Q: What does derived from HSE06, and from the study of self-trapping (r2SCAN+rVV10, with the carrier's self-interaction removed), with any spin-orbit correction give for orthorhombic sodium germanate (Cmc21, no. 36)?
A: The calculated band gap, with any spin-orbit shift, less the depth of the self-trapped hole's level is 3.04 eV.

Q: What does derived from HSE06, and from the study of self-trapping (r2SCAN, with the carrier's self-interaction removed), with any spin-orbit correction give for monoclinic Nb3YO9 (P21, no. 4)?
A: The calculated band gap, with any spin-orbit shift, less the depth of the self-trapped hole's level is 2.43 eV.

Task: estimate the derived from HSE06, and from the study of self-trapping (r2SCAN+rVV10, with the carrier's self-interaction removed), with any spin-orbit correction result for cubic SnGeClF3 (P213, no. 198).
Answer: calculated band gap, with any spin-orbit shift, less the depth of the self-trapped hole's level 1.78 eV

Q: What does derived from HSE06, and from the study of self-trapping (r2SCAN+rVV10, with the carrier's self-interaction removed), with any spin-orbit correction give for Rb31Ga(BF4)2Br24Cl6 (R3m)?
A: The calculated band gap, with any spin-orbit shift, less the depth of the self-trapped hole's level is 1.76 eV.

Q: What does derived from HSE06, and from the study of self-trapping (r2SCAN+rVV10, with the carrier's self-interaction removed), with any spin-orbit correction give for triclinic (C6H8ON5)(NO3) (P-1, no. 2)?
A: The calculated band gap, with any spin-orbit shift, less the depth of the self-trapped hole's level is 3.24 eV.

Task: estimate the derived from HSE06, and from the study of self-trapping (r2SCAN+rVV10, with the carrier's self-interaction removed), with any spin-orbit correction result for Na3Mg4CdOF11 (Pm).
Answer: calculated band gap, with any spin-orbit shift, less the depth of the self-trapped hole's level 1.45 eV

Q: What does derived from HSE06, and from the study of self-trapping (r2SCAN, with the carrier's self-interaction removed), with any spin-orbit correction give for triclinic In3Mg2S6 (P1, no. 1)?
A: The calculated band gap, with any spin-orbit shift, less the depth of the self-trapped hole's level is 1.27 eV.

Task: estimate the derived from HSE06, and from the study of self-trapping (r2SCAN, with the carrier's self-interaction removed), with any spin-orbit correction result for rhombohedral Bi7Ge6SbO24 (R3, no. 146).
Answer: calculated band gap, with any spin-orbit shift, less the depth of the self-trapped hole's level 2.54 eV